First-principles data

Task: estimate the PBEsol result for a (010) slab of BaTeI [Immm] (film 9.7 angstroms in thickness).
Answer: surface energy σ 0.14 J/m2